[r²SCAN] Ni4Zr3Si4 (space group No. 71) (remark: metallic, and in good metals electrons carry most of the heat): K/G = 1.54, compressional wave velocity = 7.13 km s⁻¹, vt = 4.20 km s⁻¹, average elastic wave velocity vm = 4.66 km s⁻¹, Debye temperature = 573 K, minimal lattice thermal conductivity (k_min) = 1.5 W/(m K)
[r²SCAN] Sc6CuSe3S2 (space group No. 12) (remark: metallic, and in good metals electrons carry most of the heat): K/G = 1.55, compressional wave velocity = 5.90 km s⁻¹, vt = 3.47 km s⁻¹, average elastic wave velocity vm = 3.85 km s⁻¹, Debye temperature = 427 K, minimal lattice thermal conductivity (k_min) = 0.99 W/(m K)
[r²SCAN] Rh3Mg2Sb2 (space group No. 160) (remark: metallic, and in good metals electrons carry most of the heat): K/G = 1.94, compressional wave velocity = 5.21 km s⁻¹, vt = 2.88 km s⁻¹, average elastic wave velocity vm = 3.21 km s⁻¹, Debye temperature = 370 K, minimal lattice thermal conductivity (k_min) = 0.91 W/(m K)
[r²SCAN+U] BaCrP2O8 (space group No. 147): K/G = 1.75, compressional wave velocity = 5.09 km s⁻¹, vt = 2.90 km s⁻¹, average elastic wave velocity vm = 3.22 km s⁻¹, Debye temperature = 410 K, minimal lattice thermal conductivity (k_min) = 1.1 W/(m K)